First-principles data

According to RPBE//rev-vdW-DF2, the reaction HCHO* → HCO* + H* on Mo(110) precovered with 2.7 CH2CHCH2 per nm² (1.12 nm² cell) (remark: any barrier to entering the layer is left out) has an energy of the transition state relative to the gas-phase reactant of -0.81 eV. According to DD-r²SCAN, the Ga_Sn–Nb_Sn pair in rutile SnO2 (P4_2/mnm, #136) (lowest formation energy configuration for each q) (remark: not checked against measurements) has a lowest principal value of the elastic dipole (positive if it expands the crystal) (charge 0) of -12.3 eV, a middle principal value of the elastic dipole (positive if it expands the crystal) (charge 0) of -10.8 eV and a highest principal value of the elastic dipole (positive if it expands the crystal) (charge 0) of -5.2 eV. According to hybrid DFT (HSE06), the Al_Zr–Ta_Zr pair in monoclinic ZrO2 (lowest formation energy configuration for each q) (remark: the supercell may bias an open shell's anisotropy; not checked against measurements) has a change in formation energy at a hydrostatic volume change of -1.5% (charge -1, Fermi level at the valence band top) of -125 meV, a change in formation energy at a hydrostatic volume change of +1.5% (charge -1, Fermi level at the valence band top) of 146 meV, a change in formation energy at -2% biaxial strain in the (001) plane (charge -1, Fermi level at the valence band top) of -426 meV, a change in formation energy at +2% biaxial strain in the (001) plane (charge -1, Fermi level at the valence band top) of 385 meV, a change in formation energy at -1% strain under uniaxial stress along [100] (charge -1, Fermi level at the valence band top) of -6 meV and a change in formation energy at +1% strain under uniaxial stress along [100] (charge -1, Fermi level at the valence band top) of 14 meV. According to DFT (r2SCAN), an O atom (bonded to 1 Ga and 2 Zn; 3.54 Å from the defect) at interstitial H (charge -1; as a hydroxyl; nearest metals Ga at 2.4 Å, Ga at 2.6 Å, Zn at 2.6 Å, Zn at 2.8 Å and Zn at 3.0 Å) in gallium zinc oxide (amorphous, 1 Ga per 2 Zn) (remark: such values missed their lab check; a learned potential made the glass; metals trap two of the electrons, and in HSE06 such forms are almost never as stable as charge +1) has a quadrupole coupling C_Q of ¹⁷O of 4.49 MHz and a field-gradient asymmetry η of 0.44. According to r²SCAN ΔSCF, a Zn atom (neighbours O at 1.85, 1.90 and 1.94 Å; nearest metal Ga at 2.98 Å; 2.41 Å from the defect) at an O vacancy (charge +2; the missing O was bonded to 2 Ga and 1 Zn; nearest metals Ga at 1.6 Å, Ga at 2.0 Å, Zn at 2.4 Å, Ga at 3.3 Å and Zn at 3.3 Å) in amorphous phase of In-Ga-Zn-O with 1:3:6 cation stoichiometry (remark: not checked against measurements; a learned potential made the glass; includes a lasting rearrangement of the glass; without the cell's charged background, about 0.2 eV higher per unit of positive charge) has a core-level Zn 2p binding-energy shift (relative to its element's mean in the defect-free film) of 1.11 eV. At the LAK on r²SCAN geometries level, an In atom (neighbours O at 2.05, 2.13, 2.14, 2.17 and 2.26 Å; nearest metal Zn at 3.18 Å; 2.47 Å from the defect) at interstitial H (charge +1; as a hydroxyl; nearest metals In at 2.5 Å, In at 2.5 Å, In at 2.6 Å, In at 2.7 Å and In at 3.5 Å) in indium zinc oxide (amorphous, 1 In per 2 Zn) (remark: such values missed their lab check, which had only other elements; a learned potential made the glass; includes a lasting rearrangement of the glass) shows a quadrupole coupling C_Q of ¹¹⁵In of 119 MHz and a field-gradient asymmetry η of 0.77. At the HSE06 ΔSCF on r²SCAN+rVV10 geometries level, a surface Al atom (bonded to 3 O, and to Cl of the adsorbate; 0.4 Å above the adsorbate-free surface's top heavy atom; Al-O 1.72 to 1.76 Å, Al-adsorbate Cl 2.20 Å) beside intact adsorbed SnCl4 on clean α-Al2O3(0001) (at a coverage of 0.73/nm²) (remark: its lab check passed, but had no case like this; partly dissociated, with a bond stretched by over 18%; its calibration, in a metal, may not carry over; at best metastable, as a reacted form is lower) shows a core-level Al 2p3/2 binding energy (from the vacuum level of the adsorbate-free surface, calibrated to one measured line) of 78.33 eV. According to hybrid DFT (HSE06), N_O near the Al2O3/Al0.25Ga0.75N(0001) interface (2.9 Å into the amorphous Al2O3 from interface 2, the N face, (000-1), of Al0.25Ga0.75N against Al2O3, at a site bonded to 3 Al, Fermi level at the VBM of Al0.25Ga0.75N, against N2 molecules and O2 molecules) (remark: one site in one model; not converged with the cell's size; its depth differs with its charge; not checked against measurements) has a formation energy (charge +2) of 3.58 eV. According to DD-RSH-CAM, the N_O defect in rhombohedral LaAlO3 (R-3c, #167) (remark: r2SCAN misplaces the host's 4f levels; the host's gap may be too wide; this method missed its lab check) has a transition level above valence band (+3/0) of 2.14 eV, a transition level below conduction band (+3/0) of 4.28 eV, a transition level above valence band (0/-1) of 2.77 eV and a transition level below conduction band (0/-1) of 3.65 eV. According to r²SCAN+rVV10, the short-circuited TiN(111)/wz-Al0.67Sc0.33N(0001)/TiN(111) heterostructure with each electrode terminated by its Ti plane (8 cation planes thick, ordered alloy with zigzag chains of the rarer cation, rock-salt TiN strained to fit the film, abrupt single-domain model, polarized from bottom to top, with one N moved from the film's outermost layer into the electrode at the bottom interface, one per 55 Å², neutral cell, planes counted from the interface that the polarization points away from) (remark: not checked against measurements; the electrode is strained by up to 5.6%) has a density of states at the Fermi level in cation plane 1 of 0.085 per eV per cation, a density of states at the Fermi level in cation plane 2 of 0.011 per eV per cation, a density of states at the Fermi level in cation plane 3 of 0.0016 per eV per cation, a density of states at the Fermi level in cation plane 4 of 0.00025 per eV per cation, a density of states at the Fermi level in cation plane 5 of 0.00023 per eV per cation and a density of states at the Fermi level in cation plane 6 of 0.00093 per eV per cation. At the RPBE on r²SCAN geometries level, one impact of a neutral 25 eV Ar atom on α-cristobalite SiO2(101) with 2.4 trimethylsilyl ether groups/nm² and 2.4 OH/nm² (incident along the normal, on a line that passes 1.79 Å from H 0.4 Å above the top and 1.19 Å from H 0.1 Å below the top, slab at 0 K, at the moment of the greatest force on the projectile) (remark: not checked against measurements; one trajectory, not a mean) shows a potential energy (relative to the slab at rest and the projectile far away) of 14.63 eV. According to transition-state theory on PBEsol with r²SCAN+rVV10's prefactor, an isolated In adatom on single-layer WSe2 (remark: the same calculation in r2SCAN+rVV10 missed its lab check on barriers; only a scale, as the barrier is under 3 kT) has a rate per path of hopping in the easiest direction (250 °C) of 7.7e+10 s⁻¹ and a rate per path of hopping in the easiest direction (400 °C) of 1.4e+11 s⁻¹. According to transition-state theory on r²SCAN+rVV10, H adatom (single, isolated) on monolayer h-BN (remark: this method missed its lab check on barriers; the prefactor is assumed, and may be tenfold off; only a scale, as the barrier is under 3 kT) has a rate per path of hopping in the easiest direction (25 °C) of 6.2e+12 s⁻¹, a rate per path of hopping in the easiest direction (100 °C) of 7.8e+12 s⁻¹, a rate per path of hopping in the easiest direction (250 °C) of 1.1e+13 s⁻¹ and a rate per path of hopping in the easiest direction (400 °C) of 1.4e+13 s⁻¹. According to DFT (r2SCAN), an O atom (bonded to 2 In and 1 Zn; to 3 In and 1 Zn without the defect; 3.43 Å from the defect) at an O vacancy holding one H (charge -1; as H on metal; the missing O was bonded to 4 In; nearest metals In at 2.0 Å, In at 2.2 Å, In at 2.3 Å, In at 2.4 Å and Zn at 3.3 Å) in indium zinc oxide (amorphous, 5 In per 1 Zn) (remark: not checked against measurements; a learned potential made the glass; it may ionize in a larger cell; metals trap two of the electrons, and in HSE06 such forms are almost never as stable as charge +1; without the cell's charged background, about 0.2 eV higher per unit of positive charge; with the core hole its sign may differ) has an initial-state O 1s binding-energy shift (relative to its element's mean in the defect-free film) of -0.45 eV and an initial-state O 1s binding-energy shift (relative to the same atom without the defect) of -0.13 eV. At the optB88-vdW//rev-vdW-DF2 level, the reaction 1/2 [RhCl(CO)2]2(g) + 1/2 H2O2(g) → Rh(s) + 2 CO(g) + 1/2 O2(g) + HCl(g) (remark: this method missed its lab check, putting depositions too far uphill) shows an electronic reaction energy of 2.38 eV, a reaction free energy with each gas at 1 bar (200 °C) of 0.51 eV, a reaction free energy with each gas at 1 bar (300 °C) of 0.17 eV and a reaction free energy with each gas at 1 bar (400 °C) of -0.16 eV. At the rev-vdW-DF2 level, TiCpCl3 adsorbed on Al-terminated γ-TiAl(110) precovered with 7.3 Cl per nm² (lateral cell area: 1.37 nm²) (remark: the surface itself rearranges; the layer rearranges into a lower form than its reference; the search may have missed a lower arrangement of the layer; may include a further rebuilding of the surface; the layer is metastable) shows a net Bader charge on the adsorbate of -0.63 e, a work function change on adsorption of -0.71 eV and a highest harmonic wavenumber of the adsorbate of 3159 cm-1.